Compound; Space group; Method; Remark; Result
Lu4Ba3O9; R3, rhombohedral; r2SCAN+rVV10; -; "elongation of the equilibrium shape 1.035; sphericity of the equilibrium shape 0.92"
arsenopyrite-type RuSbTe; P21/c; r2SCAN+rVV10; -; "elongation of the equilibrium shape 1.01; flatness of the equilibrium shape 1.244; share of the equilibrium shape on its main form of face 27 %; mean surface energy of the equilibrium shape 1.28 J/m²; formation energy of a 5 nm particle -0.160 eV per atom; sphericity of the equilibrium shape 0.92"
Cs3NaO8; I-42m, tetragonal; r2SCAN+rVV10; with most of the surface rearranged; "elongation of the equilibrium shape 1; share of the equilibrium shape on {001} 0.0 %"
lithium niobite; P63/mmc, hexagonal; r2SCAN; -; "elongation of the equilibrium shape 1; flatness of the equilibrium shape 1.48; share of the equilibrium shape on its main form of face 40 %; mean surface energy of the equilibrium shape 1.61 J/m²; formation energy of a 5 nm particle -2.486 eV per atom; sphericity of the equilibrium shape 0.87"
GdNiBi; F-43m; r2SCAN; -; "elongation of the equilibrium shape 1; flatness of the equilibrium shape 1; share of the equilibrium shape on its main form of face 59 %; mean surface energy of the equilibrium shape 1.163 J/m²; formation energy of a 5 nm particle -0.512 eV per atom; sphericity of the equilibrium shape 0.94"
Hf2BBi; P63/mmc, hexagonal; r2SCAN; -; "elongation of the equilibrium shape 1; flatness of the equilibrium shape 1.23; share of the equilibrium shape on its main form of face 34 %; mean surface energy of the equilibrium shape 1.405 J/m²; formation energy of a 5 nm particle -0.345 eV per atom; sphericity of the equilibrium shape 0.92"
In2Sc6O; Fm-3m, cubic; r2SCAN; -; "elongation of the equilibrium shape 1; flatness of the equilibrium shape 1; share of the equilibrium shape on its main form of face 74 %; mean surface energy of the equilibrium shape 1.143 J/m²; formation energy of a 5 nm particle -0.853 eV per atom; sphericity of the equilibrium shape 0.92"
Hf3SiN; Cmcm, orthorhombic; r2SCAN; -; "elongation of the equilibrium shape 1.18; flatness of the equilibrium shape 1.03; share of the equilibrium shape on its main form of face 52.4 %; mean surface energy of the equilibrium shape 2.05 J/m²; formation energy of a 5 nm particle -0.978 eV per atom; sphericity of the equilibrium shape 0.91"
NiSnS; P213; r2SCAN+rVV10; -; "elongation of the equilibrium shape 1; flatness of the equilibrium shape 1; share of the equilibrium shape on its main form of face 30 %; mean surface energy of the equilibrium shape 1.079 J/m²; formation energy of a 5 nm particle -0.323 eV per atom; sphericity of the equilibrium shape 0.97"
Zr3O; P6322, hexagonal; r2SCAN; -; "elongation of the equilibrium shape 1.06; flatness of the equilibrium shape 1; mean surface energy of the equilibrium shape 1.824 J/m²; formation energy of a 5 nm particle -1.256 eV per atom; sphericity of the equilibrium shape 0.95"
Ni6Pr12Sb; Im-3, cubic; r2SCAN+rVV10; -; "elongation of the equilibrium shape 1; flatness of the equilibrium shape 1; mean surface energy of the equilibrium shape 1.06 J/m²; formation energy of a 5 nm particle -0.080 eV per atom; sphericity of the equilibrium shape 0.97; share of the equilibrium shape on {100} 10.7 %"
monticellite (calcium magnesium orthosilicate); Pnma, orthorhombic; r2SCAN; -; "elongation of the equilibrium shape 1; flatness of the equilibrium shape 1.258; share of the equilibrium shape on its main form of face 34 %; mean surface energy of the equilibrium shape 1.27 J/m²; formation energy of a 5 nm particle -3.092 eV per atom; sphericity of the equilibrium shape 0.93"
Sc2CO; R-3m, rhombohedral; r2SCAN; -; "elongation of the equilibrium shape 1; flatness of the equilibrium shape 1.015; share of the equilibrium shape on its main form of face 96 %; mean surface energy of the equilibrium shape 1.30 J/m²; formation energy of a 5 nm particle -1.983 eV per atom; sphericity of the equilibrium shape 0.81"
Zr3GaC; Cmcm; r2SCAN; -; "elongation of the equilibrium shape 1.04; flatness of the equilibrium shape 1.138; share of the equilibrium shape on its main form of face 29 %; mean surface energy of the equilibrium shape 1.97 J/m²; formation energy of a 5 nm particle -0.501 eV per atom; sphericity of the equilibrium shape 0.94"
Nb5Si3; I4/mcm; r2SCAN; -; "elongation of the equilibrium shape 1.01; flatness of the equilibrium shape 1; mean surface energy of the equilibrium shape 2.467 J/m²; formation energy of a 5 nm particle -0.429 eV per atom; sphericity of the equilibrium shape 0.96"
ZrSc2N3; Immm, orthorhombic; r2SCAN+rVV10; -; "elongation of the equilibrium shape 1.01; flatness of the equilibrium shape 1.001; mean surface energy of the equilibrium shape 1.73 J/m²; formation energy of a 5 nm particle -2.039 eV per atom; sphericity of the equilibrium shape 0.81"
Ti5Te8; C2/m, monoclinic; r2SCAN; -; "elongation of the equilibrium shape 1.51; flatness of the equilibrium shape 1.09; share of the equilibrium shape on its main form of face 72 %; mean surface energy of the equilibrium shape 0.311 J/m²; formation energy of a 5 nm particle -0.780 eV per atom"
cristobalite-like boron orthophosphate; -; r2SCAN; -; "elongation of the equilibrium shape 1.18; flatness of the equilibrium shape 1; share of the equilibrium shape on its main form of face 59 %; mean surface energy of the equilibrium shape 0.87 J/m²; formation energy of a 5 nm particle -2.404 eV per atom; sphericity of the equilibrium shape 0.899"
Ti3Se4; P63/m, hexagonal; r2SCAN+rVV10; -; "elongation of the equilibrium shape 1.08; flatness of the equilibrium shape 1; share of the equilibrium shape on its main form of face 30 %; mean surface energy of the equilibrium shape 0.87 J/m²; formation energy of a 5 nm particle -1.229 eV per atom; sphericity of the equilibrium shape 0.97"
Pt6BaB4; P-3m1, trigonal; r2SCAN; -; "elongation of the equilibrium shape 1.56; flatness of the equilibrium shape 1; share of the equilibrium shape on its main form of face 29 %; mean surface energy of the equilibrium shape 1.23 J/m²; formation energy of a 5 nm particle -0.345 eV per atom; sphericity of the equilibrium shape 0.94"
Zn4Cu4Sr3; Immm, orthorhombic; r2SCAN+rVV10; -; "elongation of the equilibrium shape 1.01; flatness of the equilibrium shape 1.054; mean surface energy of the equilibrium shape 0.93 J/m²; formation energy of a 5 nm particle 0.034 eV per atom; sphericity of the equilibrium shape 0.95"
Zr3As; P42/n, tetragonal; r2SCAN; -; "elongation of the equilibrium shape 1; flatness of the equilibrium shape 1; share of the equilibrium shape on its main form of face 17 %; mean surface energy of the equilibrium shape 1.765 J/m²; formation energy of a 5 nm particle -0.551 eV per atom; sphericity of the equilibrium shape 0.97"
Ni6Ca3Ge2; Im-3m, cubic; r2SCAN; -; "elongation of the equilibrium shape 1; flatness of the equilibrium shape 1; mean surface energy of the equilibrium shape 1.137 J/m²; formation energy of a 5 nm particle -0.184 eV per atom; sphericity of the equilibrium shape 0.94"
Ta4C3N; Pm-3m, cubic; r2SCAN; -; "elongation of the equilibrium shape 1; flatness of the equilibrium shape 1; share of the equilibrium shape on its main form of face 100 %; mean surface energy of the equilibrium shape 1.574 J/m²; formation energy of a 5 nm particle -0.614 eV per atom"
ZrLaSbO6; P312, trigonal; r2SCAN+rVV10; -; "elongation of the equilibrium shape 1; flatness of the equilibrium shape 1.21; share of the equilibrium shape on its main form of face 73 %; mean surface energy of the equilibrium shape 1.22 J/m²; formation energy of a 5 nm particle -2.824 eV per atom; sphericity of the equilibrium shape 0.93"
calcium magnesium diphosphate; P-1, triclinic; r2SCAN+U; -; "elongation of the equilibrium shape 1.158; flatness of the equilibrium shape 1.44; share of the equilibrium shape on its main form of face 27 %; mean surface energy of the equilibrium shape 0.56 J/m²; formation energy of a 5 nm particle -2.925 eV per atom; sphericity of the equilibrium shape 0.85"
hexagonal Sb2Te; P-3m1; r2SCAN+rVV10; -; "elongation of the equilibrium shape 1; flatness of the equilibrium shape 2.11; share of the equilibrium shape on its main form of face 46 %; mean surface energy of the equilibrium shape 0.35 J/m²; formation energy of a 5 nm particle 0.034 eV per atom; sphericity of the equilibrium shape 0.82"
niobium diarsenide; C2/m, monoclinic; r2SCAN; -; "elongation of the equilibrium shape 1.07; flatness of the equilibrium shape 1.24; share of the equilibrium shape on its main form of face 21 %; mean surface energy of the equilibrium shape 1.28 J/m²; formation energy of a 5 nm particle -0.419 eV per atom; sphericity of the equilibrium shape 0.92"
Nb5N6; P63/mcm, hexagonal; r2SCAN; -; "elongation of the equilibrium shape 1; flatness of the equilibrium shape 1.06; mean surface energy of the equilibrium shape 2.06 J/m²; formation energy of a 5 nm particle -1.104 eV per atom; sphericity of the equilibrium shape 0.95"
Hf3ScN; Pmn21, orthorhombic; r2SCAN; -; "elongation of the equilibrium shape 1.05; flatness of the equilibrium shape 1.136; share of the equilibrium shape on its main form of face 44 %; mean surface energy of the equilibrium shape 1.90 J/m²; formation energy of a 5 nm particle -0.526 eV per atom; sphericity of the equilibrium shape 0.94"
AuFe; P4/mmm, tetragonal; r2SCAN; -; "elongation of the equilibrium shape 1.077; flatness of the equilibrium shape 1; mean surface energy of the equilibrium shape 1.37 J/m²; formation energy of a 5 nm particle 0.274 eV per atom; sphericity of the equilibrium shape 0.95"
Sn2PdLi; R3m, rhombohedral; r2SCAN; -; "elongation of the equilibrium shape 1; flatness of the equilibrium shape 1.53; share of the equilibrium shape on its main form of face 23 %; mean surface energy of the equilibrium shape 0.636 J/m²; formation energy of a 5 nm particle -0.302 eV per atom; sphericity of the equilibrium shape 0.92"